amorphous Si42C10O64 cell representing H-free SiOC with 9 at.% C, reaction Si-O + CH3OH → Si-OCH3 + H-O of one molecule with one Si-O bond, site selected as typical, Si–O distance 1.66 Å, first shell of 3 O and 1 C for the attacked Si and 2 Si for the leaving O, Si–O–Si = 129°
functional: transition-state theory on r2SCAN+rVV10
remark: not checked against measurements; the glass is a bond-switching model; no tunnelling or back reaction
log10 of the prefactor in s⁻¹ (including the zero-point term, 25 °C): 12.5
log10 of the rate constant in s⁻¹ (once the molecule is beside the bond, 400 °C): -6.0
log10 of the rate per bond in s⁻¹ (in equilibrium with the gas at 1 bar, 400 °C): -9.3
log10 of the prefactor in s⁻¹ (including the zero-point term, 400 °C): 11.6
log10 of the rate constant in s⁻¹ (once the molecule is beside the bond, 900 °C): 1.2
log10 of the rate per bond in s⁻¹ (in equilibrium with the gas at 1 bar, 900 °C): -3.7

amorphous organosilicate dielectric (SiCOH) with a CH2 bridge fraction of 0.25 (model composition Si32C16O48H32), reaction Si-C + CH3OH → Si-OCH3 + H-C of one molecule with one Si-C bond, for one representative 1.88 Å Si–C bond, attacked Si coordinated by 2 O and 2 C, leaving C by 2 H and 2 Si, at 107°, 108° and 118° to the breaking bond
functional: transition-state theory on r2SCAN+rVV10
remark: not checked against measurements; the glass is a bond-switching model; no tunnelling or back reaction
log10 of the prefactor in s⁻¹ (including the zero-point term, 900 °C): 12.1

Hf2Si2O5N2 in the amorphous state, reaction Si-O + NH3 → Si-NH2 + H-O of one molecule with one Si-O bond, scission of a representative 1.65 Å Si–O bond, attacked Si attached to 2 O and 2 N, leaving-group O to 1 Si and 2 Hf at 85° and 133° relative to the scissile bond
functional: transition-state theory on r2SCAN+rVV10
remark: not checked against measurements; a learned potential made the glass; other bonds change too; the highest of 2 saddles; includes the molecule's move from another atom, where it may react more easily; a higher saddle may lie on the way; no tunnelling or back reaction
log10 of the prefactor in s⁻¹ (including the zero-point term, 25 °C): 14.6
log10 of the prefactor in s⁻¹ (including the zero-point term, 400 °C): 13.8
log10 of the prefactor in s⁻¹ (including the zero-point term, 900 °C): 13.6

SnO2 in the amorphous state, reaction Sn-O + NH3 → Sn-NH2 + H-O of one molecule with one Sn-O bond, attack at the Sn of one SnO5 unit, 2.07 Å bond taken as typical, leaving O shared by 3 Sn at 113° and 128° to this bond
functional: transition-state theory on r2SCAN+rVV10
remark: not checked against measurements; a learned potential made the glass; other bonds change too; includes the molecule's move from another atom, where it may react more easily; the attacked bond doesn't fully break; no tunnelling or back reaction
log10 of the prefactor in s⁻¹ (including the zero-point term, 25 °C): 14.0
log10 of the prefactor in s⁻¹ (including the zero-point term, 400 °C): 13.6
log10 of the prefactor in s⁻¹ (including the zero-point term, 900 °C): 13.6

amorphous SiO2 with one OH group to six Si (modelled as Si36O75H6), reaction Si-O + CH3OH → Si-OCH3 + H-O of one molecule with one Si-O bond, at one 1.61 Å bond picked as typical, with the attacked Si bonded to 4 O, and the leaving O to 2 Si at an angle of 156° to the bond
functional: transition-state theory on r2SCAN+rVV10
remark: not checked against measurements; the glass is a bond-switching model; no tunnelling or back reaction
log10 of the prefactor in s⁻¹ (including the zero-point term, 25 °C): 14.4
log10 of the rate constant in s⁻¹ (once the molecule is beside the bond, 400 °C): -1.7
log10 of the rate per bond in s⁻¹ (in equilibrium with the gas at 1 bar, 400 °C): -7.4
log10 of the prefactor in s⁻¹ (including the zero-point term, 400 °C): 13.3
log10 of the rate constant in s⁻¹ (once the molecule is beside the bond, 900 °C): 4.4
log10 of the rate per bond in s⁻¹ (in equilibrium with the gas at 1 bar, 900 °C): -2.4

WO3 in the amorphous state, reaction W-O + H2O → W-OH + H-O of one molecule with one W-O bond, 1.69 Å W–O, a typical choice, attacked W with 5 O around it, leaving O with 1 W around it
functional: transition-state theory on r2SCAN+rVV10
remark: not checked against measurements; a learned potential made the glass; its cells are open ones, with large voids; the attacked bond doesn't fully break; no tunnelling or back reaction
log10 of the prefactor in s⁻¹ (including the zero-point term, 25 °C): 14.8
log10 of the prefactor in s⁻¹ (including the zero-point term, 400 °C): 13.7
log10 of the prefactor in s⁻¹ (including the zero-point term, 900 °C): 13.4